Computed values

* LaSeF (No. 62): r2SCAN+rVV10 shifted to the HSE06 gap refractive index at 589 nm (along a) 2.39, refractive index at 589 nm (along b) 2.16, refractive index at 589 nm (along c) 2.22
* SrCdSn2Cl8 (P-1): r2SCAN+rVV10 formation energy -1.64 eV per atom